Crystal  Symmetry  Functional  Mean electron mass [electron masses]
C20H26N4  P-1  r²SCAN+rVV10  3.40
C8H7BF3K  Pca21  r²SCAN+rVV10  3.70